Simulation summary

We ran r2SCAN+rVV10 on CO₂ on clean Ir(111) (coverage 0.98 per nm², intact) and found that its closest nonbonded contact between adsorbate O and surface Ir is 3.21 Å and its largest C-O bond length change, adsorbed minus free molecule is 0.002 Å.